| formula | space group | functional | result |
|---|---|---|---|
| ThCaRb₂O₄ | #10 | r2SCAN | electron density of states mass 0.73 m_e; effective density of conduction states at 300 K 1.6e+19 per cm³; distance to the next conduction band 0.16 eV; hole mass 1.8 m_e; hole density of states mass 2.3 m_e; effective density of valence states at 300 K 8.9e+19 per cm³ |
| MnPbNaBr₅ | #15 | r2SCAN+U+rVV10 | electron density of states mass 4.7 m_e; effective density of conduction states at 300 K 2.6e+20 per cm³; distance to the next conduction band of its spin 0.14 eV; hole mass 2.1 m_e; hole density of states mass 2.8 m_e; effective density of valence states at 300 K 1.2e+20 per cm³ |
| tetragonal MoPr₂O₆ | #142 | r2SCAN | electron density of states mass 5.3 m_e; effective density of conduction states at 300 K 3.1e+20 per cm³; distance to the next conduction band 0.00 eV; hole mass 2.5 m_e; hole density of states mass 9.9 m_e; effective density of valence states at 300 K 7.8e+20 per cm³ |
| V₇O₁₃ | #1 | r2SCAN+U | electron density of states mass 5.3 m_e; effective density of conduction states at 300 K 3.1e+20 per cm³; distance to the next conduction band of its spin 0.02 eV; distance to the conduction bottom of the other spin 0.89 eV; hole mass 4.9 m_e; hole density of states mass 3.2 m_e |
| T-YTaO4 | I41/a | r2SCAN | electron density of states mass 8.3 m_e; effective density of conduction states at 300 K 6e+20 per cm³; distance to the next conduction band 0.00 eV; hole mass 2.8 m_e; hole density of states mass 5.4 m_e; effective density of valence states at 300 K 3.1e+20 per cm³ |
| GaBa₂LiSe₄ | #11 | r2SCAN+rVV10 | electron density of states mass 0.46 m_e; effective density of conduction states at 300 K 7.9e+18 per cm³; distance to the next conduction band 0.17 eV; hole mass 0.65 m_e; hole density of states mass 1.2 m_e; effective density of valence states at 300 K 3.4e+19 per cm³ |
| NpLiCl₆ | #148 | r2SCAN+rVV10 | electron density of states mass 14 m_e; effective density of conduction states at 300 K 1.3e+21 per cm³; distance to the next conduction band of its spin 0.00 eV; distance to the conduction bottom of the other spin 0.75 eV; hole mass 6.6 m_e; hole density of states mass 9.4 m_e |
| Ba3V(BO3)3 | R-3 | r2SCAN+U | electron density of states mass 8.2 m_e; effective density of conduction states at 300 K 5.9e+20 per cm³; distance to the next conduction band of its spin 0.09 eV; distance to the conduction bottom of the other spin 1.26 eV; hole mass 45 m_e; hole density of states mass 16 m_e |